Computed values

the reaction Ir(chd)* → Ir(cyclo[CH2CHCHCHCHCH])* + H* on Ir(111) (chd: 1,3-cyclohexadiene) was studied in rev-vdW-DF2 (remark: this method puts whole depositions too far uphill), where its Δ$_{r}$E for separately adsorbed species equals -0.08 eV.

Within r2SCAN+rVV10, the reaction PH2* → PH* + H* (decomposition of an adsorbed fragment; the group's H moves to a surface Si atom that is two bonds from its site, and its P atom bonds to a surface Si atom that is two bonds from its site) at the two atoms of one dimer (Si-PH2 and Si-H) on otherwise clean Si(001)-2×1 with its in-plane lattice constant strained by +3.0% (in-plane supercell area 2.51 nm²) (remark: not checked against measurements; a bare dimer is flat rather than buckled in some state; a structure isn't fully relaxed; its electronic state is in doubt; on this stretched face a flat dimer may be lower) is found to have a reaction energy of -0.42 eV.

the surface reaction Ru(PF$_{3}$)$_{3}$_ads → Ru(PF$_{3}$)$_{2}$_ads + PF$_{3}$_ads on RuAl(100), Al termination was studied in rev-vdW-DF2 (remark: this method puts whole depositions too far uphill; an adsorbate has partly split), where its Δ$_{r}$E for separately adsorbed species equals -0.17 eV.

The reaction HexSH → C6H13S* + H* (by S-H scission, opening one of the surface's Si-O bonds; HexSH = hexanethiol) on amorphous SiO$_{2}$ with 4.1 OH/nm² (in-plane cell area 1.45 nm²) was studied in rev-vdW-DF2//r2SCAN+rVV10 (remark: not checked against measurements; one patch of a glass that a learned potential made; the slab has a lower form), where its energy of the adsorbed products relative to the separated reactants equals -0.17 eV.

Within r2SCAN+rVV10//rev-vdW-DF2, the dissociation of adsorbed CH$_{3}$NC(CH$_{3}$)O into adsorbed CH$_{3}$NC(CH$_{2}$)O and H on Ru(10$\bar{1}$1) (remark: not checked against measurements) is found to have a Δ$_{r}$E for separately adsorbed species of -0.32 eV.

SiI(a) → I(a) + Si(a) on the TaSi$_{2}$(10$\bar{1}$2) surface terminated by Si was studied in RPBE//rev-vdW-DF2 (remark: not checked against measurements; the surface itself rearranges), where its Δ$_{r}$E for separately adsorbed species equals -0.03 eV.

the reaction Ti(N(CH3)2)2Cp(NH)* → Ti(N(CH3)2)2(Cp)* + NH* on N/Ti-terminated TiN(100) was studied in rev-vdW-DF2 (remark: this method puts whole depositions too far uphill), where its Δ$_{r}$E for separately adsorbed species equals 0.79 eV.

The etch step O3(g) → O (on 3 Mo) + O2 (near the surface, with no covalent bond to it) (O3 breaking its O-O bond) on monolayer MoS2, with one top S in 16 missing (1.40 nm² slab cell) was studied in RPBE//r2SCAN+rVV10 (remark: not checked against measurements), where its reaction energy from the separated reactants to the product equals -4.94 eV.

The etch step *NbOCl2 + *Cl → NbOCl3(g) (the Nb is an adatom, and takes Cl from the terrace) on Nb(110) whose terrace holds 0.8 Cl atoms per nm² (1.23 nm² slab cell) was studied in rev-vdW-DF2//r2SCAN+rVV10 (remark: not checked against measurements), where its reaction energy to the separated products equals 5.04 eV, its E$_{rxn}$ to the adsorbed product state equals 0.31 eV, its E$_{des}$ of the gaseous product equals 4.73 eV, its E(adsorbed product, lowest form found) − E(reactant state) equals 0.02 eV and its E$_{des}$ of the product from its lowest-energy adsorbed state found equals 5.02 eV.

The reaction O-H* + Hf(NMe2)4 → O-Hf(NMe2)3* + HNMe2 (Hf(NMe2)4 = tetrakis(dimethylamido)hafnium) at a full inhibitor layer of hexamethyldisilazane (bound by SiMe3(NHSiMe3) + H* → SiC3H9* + SiC3H11N; 2.5 per nm²), less one molecule per cell, on amorphous HfO$_{2}$ with 6.7 OH/nm² (in-plane cell area 1.19 nm²) was studied in r2SCAN+rVV10 (remark: not checked against measurements; one patch of a glass that a learned potential made), where its energy of the adsorbed products relative to the separated reactants equals -1.58 eV.

Within RPBE//r2SCAN+rVV10, the reaction O-H* + ZrCl4 → O-ZrCl3* + HCl (first ligand exchange) on hydroxylated (0001) surface of wurtzite-type ZnO, bearing 5.6 bridging OH groups per square nanometre (in-plane supercell area 1.08 nm²) (remark: not checked against measurements; the polar slab has an unscreened field) is found to have an energy of the separated products relative to the separated reactants of -0.93 eV and an energy of reaction from isolated reactants to isolated products, at the best site identified of -1.25 eV.

The reaction C4H9S* → C4H9* + S* at a full inhibitor layer of butanethiol (bound by BuSH → C4H9S* + ½ H2; 6.1 per nm²) on pristine Co(0001) (in-plane cell area 1.47 nm²) was studied in optB88-vdW//r2SCAN+rVV10 (remark: r2SCAN+rVV10 missed its lab check on layers' densities and losses; other bonds change too; the products may lie far above their lowest places), where its heat of reaction at the DFT energy level (ΔE), to adsorbed products equals 0.83 eV.

Within r2SCAN+rVV10, the reaction NMe2* + H* → HNMe2 (ligand's removal by adsorbed hydrogen; following HNMe2 → NMe2* + H*) on pristine Mo(110) surface (in-plane supercell area 1.12 nm²) (remark: not checked against measurements) is found to have a reaction energy to the separated products of 2.31 eV, a reaction energy ΔE before by-product desorption, products adsorbed of 0.86 eV and a product desorption energy of 1.44 eV.

The etch step *ReO + *O → ReO2(g) (the Re is an adatom, and takes O from the terrace) on Re(0001) whose terrace holds 1.0 O atoms per nm² (1.05 nm² slab cell) was studied in RPBE//r2SCAN+rVV10 (remark: not checked against measurements; the open-shell product is less sure), where its reaction energy to the separated products equals 4.36 eV, its E$_{des}$ of the gaseous product equals 3.95 eV and its E$_{des}$ of the product from its lowest-energy adsorbed state found equals 4.52 eV.

Within PBE0-D3(BJ) on r2SCAN+rVV10 geometries, the reaction Si-N + HCl → Si-Cl + H-N of one molecule with one Si-N bond in amorphous SiOCN (hydrogen content 11 at.%, cell composition Si$_{40}$O$_{40}$N$_{18}$C$_{10}$H$_{14}$) (attack on Si bonded to 2 O and 2 N, at one 1.69 Å bond chosen for a low-energy TS, the leaving N linked to 1 H and 2 Si with angles of 117° and 135° to that bond) (remark: the same calculation in r2SCAN+rVV10 missed its lab check on reaction energies; the glass is a bond-switching model; the attacked bond doesn't fully break) is found to have an energy of the product minus that of the free molecule plus the empty glass of -0.53 eV.

Within optB88-vdW//r2SCAN+rVV10, the reaction SiMe3(NMe2) → C5H14NSi* + H* (by C-H scission; SiMe3(NMe2) = (dimethylamino)trimethylsilane) on pristine W(110) (in-plane cell area 1.13 nm²) (remark: not checked against measurements) is found to have a reaction energy before product desorption, relative to the separated reactants, with the surface annealed of -2.03 eV.

the elementary step CCHCHCC* → CHCHCC* + C* on RhAl(110) with mixed Al/Rh termination was studied in r2SCAN+rVV10//rev-vdW-DF2 (remark: not checked against measurements), where its Δ$_{r}$E for separately adsorbed species equals 1.15 eV.

Within HSE06-D3(BJ)//r2SCAN+rVV10, the reaction SiH2* → SiH* + H* (decomposition of an adsorbed fragment; the group's H moves to a surface Si atom that is bonded to its site) bridging neighbouring atoms of two dimers in one row (Si and Si) on otherwise clean Si(001)-(2×1) with one subsurface Ge atom directly below the reaction site (in-plane supercell area 2.36 nm²) (remark: not checked against measurements) is found to have an energy of reaction to the product, lowest-energy site found of -0.42 eV.

the reaction cyclo[CH(SiCl3)CHCHCHCH]* → cyclo[CH(SiCl2)CHCHCHCH]* + Cl* on Ni/Si-terminated NiSi(010) (axes b < a < c) was studied in RPBE//rev-vdW-DF2 (remark: not checked against measurements), where its Δ$_{r}$E for separately adsorbed species equals -0.52 eV.

NH$_{3}$* → NH$_{2}$* + H* on Rh(111) precovered with 7.9 NH/nm² (slab cell with a surface area of 1.01 nm²) was studied in rev-vdW-DF2 (remark: not checked against measurements; the layer rearranges into a higher form than its reference, and a lower one may exist), where its Δ$_{r}$E for separately adsorbed species equals 0.78 eV.

the reaction Al(CH3CH(CH2)CH3)2Cl* → Al(CH3CH(CH2)CH3)2* + Cl* on Al-terminated Al3Ti(110) was studied in optB88-vdW//rev-vdW-DF2 (remark: this method puts whole depositions too far uphill), where its Δ$_{r}$E for separately adsorbed species equals 0.07 eV.

The reaction Ti-O + H2O → Ti-OH + H-O of one molecule with one Ti-O bond in TiSi$_{2}$O$_{6}$ (amorphous) (one site chosen for a low-lying TS, d(Ti–O) = 1.75 Å, ∠Ti–O–Ti = 99°, 4 O on the attacked Ti, 2 Ti on the leaving O) was studied in PBE0-D3(BJ) on r2SCAN+rVV10 geometries (remark: the same calculation in r2SCAN+rVV10 missed its lab check on reaction energies; a learned potential made the glass; other bonds change too; the search is unsure in glasses with a metal; the attacked bond doesn't fully break; counted from a lower form of the glass), where its energy of the product minus that of the free molecule plus the empty glass equals -1.12 eV.

Within optB88-vdW//rev-vdW-DF2, the surface reaction SiCl$_{2}$N(CH$_{3}$)$_{2}$_ads → N(CH$_{3}$)$_{2}$_ads + SiCl$_{2}$_ads on NbSi$_{2}$(10$\bar{1}$2), Si termination (remark: not checked against measurements) is found to have a Δ$_{r}$E for separately adsorbed species of 0.19 eV.

Within r2SCAN+rVV10//rev-vdW-DF2, Ta(NH)Cl$_{3}$* dissociation to Ta(NH)Cl$_{2}$* + Cl* over ε-TaN(10$\bar{1}$1) with N termination (remark: this method puts whole depositions too far uphill) is found to have a Δ$_{r}$E for separately adsorbed species of -1.03 eV.